{"formula": "rhombohedral Pb3Ge2SSe4", "sg": "R3m, #160", "case": "keeping the Pb3Sn2SSe4 lattice", "xc": "DFT-PBEsol", "me* [m₀]": 0.21}
{"formula": "rhombohedral Bi2SbGaS6", "sg": "R3m, #160", "case": "under 6 GPa", "xc": "r2SCAN+D4", "remark": "doubtful: the gap is so narrow that the bands may be inverted", "me* [m₀]": 0.23}
{"formula": "monoclinic C2H6Hg", "sg": "P21/c, #14", "xc": "DFT (LDA)", "me* [m₀]": 0.90}
{"formula": "monoclinic C24H16S2", "sg": "P21/c, #14", "case": "under 1 GPa", "xc": "rVV10", "me* [m₀]": 2.26}
{"formula": "monoclinic YTaO4", "sg": "P21, #4", "xc": "DFT (r2SCAN)", "me* [m₀]": 1.43}
{"formula": "orthorhombic KAg2PSe4", "sg": "I222, #23", "xc": "rSCAN", "remark": "doubtful", "me* [m₀]": 0.24}
{"formula": "GeHfO3", "sg": "Pm-3m", "case": "at 3 GPa", "xc": "MS-PBEl", "me* [m₀]": 0.28}
{"formula": "wurtzite GaP", "sg": "P63mc, #186", "case": "sheared by +3% between the [1-100] and [0001] axes", "xc": "EV93", "me* [m₀]": 0.21, "measured": "GaP (F-43m): electron mass = 0.25 m_e (n-type, cyclotron mass, B along [100], pulsed-field cyclotron resonance)"}